DFT results

CH2CCHC/NiSi(010) (Ni/Si-terminated, axis convention b < a < c) / rev-vdW-DF2 / shortest C–Si bond length between adsorbate and surface: 1.90 Å / shortest C–Ni bond length between adsorbate and surface: 2.09 Å / longest intra-adsorbate C-C bond length: 1.48 Å / longest intra-adsorbate C-H bond length: 1.10 Å
C2H2 on Si-terminated CoSi2(111) / rev-vdW-DF2 / shortest C–Si bond length between adsorbate and surface: 1.88 Å / shortest C–Co bond length between adsorbate and surface: 2.10 Å / length of the C–H bond in the adsorbed state: 1.10 Å / carbon–carbon bond length in the adsorbate: 1.41 Å